DFT results

[HSE06] InNbF6 in R-3m: theoretical E_gap = 3.87 eV
[r2SCAN] Li4P4O8N4H4·4H2O in P-1: electron occupation of the 1s subshell per hydrogen atom = 0.4, occupied H 1s band centre relative to the VBM = -7.25 eV
[r2SCAN] LaY2Ir9 in R-3m: lanthanum electric field gradient (Vzz) = 13.8 ×10²¹ V/m², La quadrupolar asymmetry parameter ηQ = 0.00, abs(CQ) for La = 68.7 MHz, maximum lanthanum nuclear quadrupole resonance (NQR) frequency = 14.7 MHz, yttrium electric field gradient (Vzz) = 2.76 ×10²¹ V/m², Y quadrupolar asymmetry parameter ηQ = 0.00
[r²SCAN shifted to the HSE06 gap] NaMg2AlS4 in I-42m: ordinary refractive index at 589 nm = 2.02, refractive index at 589 nm for light polarized along c = 2.03
[r2SCAN] CsSnSbF6 in P3: electron occupation of the 5s subshell per antimony atom = 1.6, occupied Sb 5s band centre relative to the VBM = -5.74 eV, electron occupation of the 5p subshell per antimony atom = 1.2, occupied Sb 5p band centre relative to the VBM = -4.18 eV, electron occupation of the 2p subshell per fluorine atom = 5.6, occupied F 2p band centre relative to the VBM = -3.69 eV
[r2SCAN] CuZnSb2 in P-3m1: distance between the nearest copper and zinc atoms = 2.59 angstrom, distance between the nearest copper and antimony atoms = 2.76 angstrom
[r2SCAN] CaPd4As3 in P4/mmm: ρ × λ (worst axis) = 14.0 ×10⁻¹⁶ Ω m²
[r²SCAN+rVV10] KGaCl4 in Pnna: hole effective mass along the a axis = 2.5 mₑ, hole effective mass along [010] = 5.9 mₑ, hole effective mass along c = 11 mₑ
[r2SCAN] Nb12In3Sn in Pmmm: saturation magnetisation μ_0M_s = 0.082 T, spin polarisation at the Fermi level = 13 %
[r2SCAN] YRh4Zn3 in P4/mmm: formation energy per atom = -0.55 eV atom⁻¹
[r²SCAN+rVV10 shifted to the HSE06 gap] Li2PaBr6 in P-31c: ordinary refractive index at 589 nm = 1.86, refractive index at 589 nm for light polarized along c = 1.82
[r2SCAN] Cu4SnSb in F-43m: real part of the dielectric function at 633 nm = -16, imaginary part of the dielectric constant at a wavelength of 633 nm = 37
[r²SCAN+U] Ni2GaO2(BO3) in Pbam: elastic stiffness constant C44 = 52.0 GPa, elastic stiffness constant C55 = 58.9 GPa, elastic stiffness constant C66 = 132 GPa
[r2SCAN] La2Pd4InGe3 in P-4m2: compression modulus = 111 GPa
[r2SCAN] Sr2Fe2OS2F2 in I4/mmm: mean atoms-in-molecules (AIM) charge on Sr = 1.64 e, mean atoms-in-molecules (AIM) charge on Fe = 1.19 e, mean atoms-in-molecules (AIM) charge on O = -1.35 e, mean atoms-in-molecules (AIM) charge on S = -1.30 e, mean atoms-in-molecules (AIM) charge on F = -0.86 e
[r2SCAN] Sc6P2Te3S in C2/m: reflectance at 450 nm = 28 %, reflectance at 550 nm = 31 %, reflectance at 633 nm = 37 %, reflectance at 650 nm = 38 %
[r²SCAN+U] Li2V6O13 in C2/m: average Bader volume per Li atom = 3.7 Å3, average Bader volume per V atom = 7.3 Å3, average Bader volume per O atom = 14.0 Å3
[r²SCAN+U] Co7Sb2O12 in C2: depth of the other spin channel's band edge below the valence band maximum = 0.46 eV, opposite-spin conduction band edge above the CBM = 0.01 eV
[r²SCAN+rVV10] Te3SeO8 in P-1: compression modulus = 44 GPa
[r²SCAN+U] Mn3O4F2 in P-1: V/N = 10.3 A^3/atom
[r²SCAN+U] RbGaUCl6 in P-31c: theoretical smallest direct gap = 1.75 eV, bandgap calculated with spin–orbit coupling (SOC) = 1.47 eV
[r2SCAN] Hf10C9 in C2/c: N(EF) including spin-orbit coupling = 0.20 per eV per atom, cohesive energy with SOC = 7.84 eV atom⁻¹
[r2SCAN] Sc5Pd2Au in I4/mcm: mean atoms-in-molecules (AIM) charge on Sc = 1.43 e, mean atoms-in-molecules (AIM) charge on Pd = -2.08 e, mean atoms-in-molecules (AIM) charge on Au = -2.74 e
[r²SCAN shifted to the HSE06 gap] AgVO2(SeO3) in Pbcm: theoretical absorption onset energy minus bandgap = 0.06 eV, absorption threshold for vertical transitions at α = 10 μm⁻¹ = 2.98 eV, direct absorption coefficient at 589 nm = 4.0 per μm, limiting efficiency of a 0.5-micrometre-thick solar cell based on the direct absorption spectrum = 23.9 %
[r2SCAN] Cs2AlF5 in Pmn2_1: m*_DOS (electrons) = 0.53 mₑ, conduction band effective density of states Nc at room temperature = 9.7e+18 cm^-3, gap to the next-higher conduction band = 0.85 eV, DOS effective mass m*_DOS (holes) = 21 mₑ, hole effective density of states (Nv) at room temperature = 2.5e+21 cm^-3, energy separation between the two highest valence bands = 0.00 eV
[r²SCAN+U] CsCeIn2Br6 in R3: magnetic moment on the cerium atom = 1.01 Bohr magnetons
[r2SCAN] Ba2Pd3As5 in Ibam: electron occupation of the 4p subshell per arsenic atom = 3.7, As 4p-band center vs. EF (occupied states) = -3.47 eV
[r²SCAN+rVV10] CsSrDyBr6 in P-31c: formation energy per atom = -2.20 eV atom⁻¹
[r²SCAN+rVV10 shifted to the HSE06 gap] RbUS4 in C2/c: theoretical absorption onset energy minus bandgap = 0.08 eV, absorption threshold for vertical transitions at α = 10 μm⁻¹ = 2.20 eV, direct absorption coefficient at 589 nm = 4.7 per μm, limiting efficiency of a 0.5-micrometre-thick solar cell based on the direct absorption spectrum = 24.8 %
[r2SCAN] Y2RhIrAl in Imm2: unscreened plasma frequency = 3.51 eV, rms Fermi velocity ⟨v_F²⟩^(1/2) = 4.39 ×10⁵ m/s, λ × ρ0 = 19.8 ×10⁻¹⁶ Ω m², ωp,min = 2.37 eV, maximum Drude plasma frequency = 4.88 eV, figure of merit ρλ along the optimal transport axis = 12.0 ×10⁻¹⁶ Ω m²
[r2SCAN] Ca3Ta3VN8 in R-3m: density of states at the Fermi level = 0.29 per eV per atom
[r2SCAN] LiTl2AlCl6 in Fm-3m: mean atoms-in-molecules (AIM) charge on Li = 0.92 e, mean atoms-in-molecules (AIM) charge on Tl = 0.80 e, mean atoms-in-molecules (AIM) charge on Al = 2.48 e, mean atoms-in-molecules (AIM) charge on Cl = -0.83 e